DFT results

compound, space group, functional, result
Na2Mg2RuH8, Pbam, r2SCAN, average Bader volume of Na 9.3 Å^3; average Bader volume of Mg 5.9 Å^3; average Bader volume of Ru 18.3 Å^3; average Bader volume of H 10.9 Å^3
PtS6Cl2, P-1, r2SCAN+rVV10, electron band mass 1.20 m_0
La6Ga2NF, Fm-3m, r2SCAN+rVV10, n(Ga 4p) per atom summed over filled states 2.2; DOS-weighted average of E − E_F over occupied Ga 4p states -1.37 eV; n(N 2p) per atom summed over filled states 3.7; DOS-weighted average of E − E_F over occupied N 2p states -3.84 eV; n(F 2p) per atom summed over filled states 5.3; DOS-weighted average of E − E_F over occupied F 2p states -9.16 eV
Ca3Al2N4, Pnna, r2SCAN, electron DOS mass m_de 0.43 m_0; effective DOS N_c (T = 300 K) 7.1e+18 cm⁻³; spacing of the two lowest CBs 0.51 eV; hole effective mass m_h* 4.0 m_0; density of states effective mass of holes 8.3 m_0; effective density of states in the valence band at 300 K 6e+20 cm⁻³
C16H34N6O4S2, P-1, r2SCAN+rVV10, energy spacing of the two uppermost valence bands 0.11 eV
Rb5Br4F, I4, r2SCAN+rVV10, atomic volume 36.5 Å^3/atom
NaOH·H2O, Pbca, r2SCAN+rVV10, elastic tensor component C11 50.2 GPa; elastic tensor component C12 9.4 GPa; elastic tensor component C13 29.5 GPa; elastic tensor component C22 48.0 GPa; elastic tensor component C23 14.5 GPa; elastic tensor component C33 75.3 GPa
Rb2HPO4·2H2O, P2_1/c, HSE06, theoretical smallest direct gap 6.58 eV; theoretical band gap with SOC 6.56 eV